First-principles data

rev-vdW-DF2 run on Ni(CO)4/NiSi(111) adsorption system (Ni/Si-terminated, 7.8 Ni/nm² preadsorbed), A = 1.16 nm² (remark: an adsorbed state may be short-lived; it may split as it lands) finished: shortest bond from adsorbate Ni to surface Ni = 2.52 Å, shortest bond from adsorbate C to surface Ni = 1.86 Å, shortest bond from adsorbate O to surface Ni = 2.10 Å, longest Ni-C bond length within the adsorbate = 1.96 Å, longest C-O bond length within the adsorbate = 1.20 Å